First-principles data

Task: estimate the PBE result for the (100) surface plane of PtPdGe₂ (Pmn2₁, #31) (5.5 Å film).
Answer: avg. NN distance rNN 2.489 Å, film thickness (nucleus to nucleus) 3.627 Å and separation of the closest pair of atoms 2.472 Å

Q: What does PBE give for the (112̄0) surface plane of Hg₂PBr (R3m, #160) (6.5 Å film)?
A: The avg. NN distance rNN is 2.471 Å, the film thickness (nucleus to nucleus) is 4.962 Å and the separation of the closest pair of atoms is 2.399 Å.

Q: What does PBE give for the (110) surface plane of HfTaC₂ (P4/mmm, #123) (4.6 Å film)?
A: The avg. NN distance rNN is 2.211 Å, the film thickness (nucleus to nucleus) is 2.315 Å and the separation of the closest pair of atoms is 2.146 Å.

Task: estimate the r2SCAN+D3(BJ) result for a 2D form of Hg₃AsSe₃SI (P6₃mc, #186) (1 layer).
Answer: avg. NN distance rNN 2.505 Å, z_max − z_min of the atomic positions 3.563 Å and lattice parameter a 7.593 Å

Task: estimate the PBE result for the (100) surface plane of LaTi₂TaO₈ (I4̄m2, #119) (10.6 Å film).
Answer: avg. NN distance rNN 1.879 Å, film thickness (nucleus to nucleus) 9.442 Å and separation of the closest pair of atoms 1.710 Å

Q: What does PBEsol give for a (100) film of InSb (about 12 Å thick, with As for the outermost Sb)?
A: The avg. NN distance rNN is 2.890 Å, the z_max − z_min of the atomic positions is 8.243 Å and the nearest-neighbor distance between a substituted site and the rest of the film is 2.831 Å.

Q: What does PBEsol give for the (112̄0) surface plane of SnCdSeTe (R3m, #160) (4.3 Å film)?
A: The avg. NN distance rNN is 2.668 Å, the film thickness (nucleus to nucleus) is 2.763 Å and the separation of the closest pair of atoms is 2.601 Å.

Q: What does PBEsol give for the (010) surface plane of Ba₂Sn (Pnma, #62) (11.1 Å film)?
A: The avg. NN distance rNN is 3.423 Å, the film thickness (nucleus to nucleus) is 9.186 Å and the separation of the closest pair of atoms is 3.362 Å.

Q: What does PBEsol give for the (111) surface plane of Ru₃Sb (Pm3̄m, #221) (6.8 Å film)?
A: The avg. NN distance rNN is 2.670 Å, the film thickness (nucleus to nucleus) is 4.656 Å and the separation of the closest pair of atoms is 2.648 Å.

Q: What does r2SCAN give for the (001) surface of rutile VO2 (P42/mnm) (5.6 Å film)?
A: The avg. NN distance rNN is 1.777 Å, the film thickness (nucleus to nucleus) is 4.406 Å and the separation of the closest pair of atoms is 1.753 Å.

Task: estimate the PBEsol result for the (110) surface plane of cubic GaN (11.1 Å film).
Answer: avg. NN distance rNN 1.911 Å, film thickness (nucleus to nucleus) 9.605 Å and separation of the closest pair of atoms 1.842 Å

Task: estimate the PBEsol result for the (010) surface plane of ordered In₀.₂₅Al₀.₇₅As (Cm, #8) (8.2 Å film).
Answer: avg. NN distance rNN 2.453 Å, film thickness (nucleus to nucleus) 6.827 Å and separation of the closest pair of atoms 2.409 Å

Task: estimate the PBEsol result for the (110) surface plane of MgLu₂Ga (Fm3̄m, #225) (7.5 Å film).
Answer: avg. NN distance rNN 3.007 Å, film thickness (nucleus to nucleus) 5.930 Å and separation of the closest pair of atoms 2.980 Å

Task: estimate the PBEsol result for a film, in (110) orientation, of CuGaAl (about 8 Å thick, with In for the outermost Al).
Answer: avg. NN distance rNN 2.490 Å, z_max − z_min of the atomic positions 6.917 Å and nearest-neighbor distance between a substituted site and the rest of the film 2.643 Å

Q: What does PBEsol give for the (010) surface plane of CoB (Pnma, #62) (7.6 Å film)?
A: The avg. NN distance rNN is 1.932 Å, the film thickness (nucleus to nucleus) is 6.011 Å and the separation of the closest pair of atoms is 1.803 Å.

Q: What does PBE+D3(BJ) give for a 2D form of ordered In₀.₅Ga₀.₅S (R3m, #160) (2 layers)?
A: The avg. NN distance rNN is 2.447 Å, the z_max − z_min of the atomic positions is 12.86 Å and the avg. interlayer spacing is 7.919 Å.

Q: What does r2SCAN give for the (10-10) surface of hcp Ir (P63/mmc) (7.1 Å film)?
A: The avg. NN distance rNN is 2.634 Å, the film thickness (nucleus to nucleus) is 5.180 Å and the separation of the closest pair of atoms is 2.618 Å.

Task: estimate the PBEsol result for the (110) surface plane of Fe₂PtNi (Pmmm, #47) (8.5 Å film).
Answer: avg. NN distance rNN 2.471 Å, film thickness (nucleus to nucleus) 6.389 Å and separation of the closest pair of atoms 2.421 Å

Q: What does PBEsol give for the (101̄1) surface plane of GeP₃ (R3̄m, #166) (5.1 Å film)?
A: The avg. NN distance rNN is 2.268 Å, the film thickness (nucleus to nucleus) is 2.824 Å and the separation of the closest pair of atoms is 2.206 Å.

Q: What does PBEsol give for the (101̄0) surface plane of Zr₂NbN₃ (P3̄m1, #164) (5.5 Å film)?
A: The avg. NN distance rNN is 2.075 Å, the film thickness (nucleus to nucleus) is 4.287 Å and the separation of the closest pair of atoms is 1.949 Å.

Q: What does PBE+D3(BJ) give for a 2D form of HfSeTe (P3m1, #156) (2 layers)?
A: The avg. NN distance rNN is 2.738 Å, the z_max − z_min of the atomic positions is 9.771 Å and the avg. interlayer spacing is 6.397 Å.

Task: estimate the PBE result for the (010) surface of In3Al2PAs4 (Cm) (6.3 Å film).
Answer: avg. NN distance rNN 2.495 Å, film thickness (nucleus to nucleus) 4.855 Å and separation of the closest pair of atoms 2.340 Å

Task: estimate the PBEsol result for the (100) surface plane of alpha-WP₂ (7.4 Å film).
Answer: avg. NN distance rNN 2.413 Å, film thickness (nucleus to nucleus) 5.706 Å and separation of the closest pair of atoms 2.266 Å

Task: estimate the PBEsol result for the (11-20) surface of HgZnSSe (P3m1) (6.1 Å film).
Answer: avg. NN distance rNN 2.382 Å, film thickness (nucleus to nucleus) 4.744 Å and separation of the closest pair of atoms 2.248 Å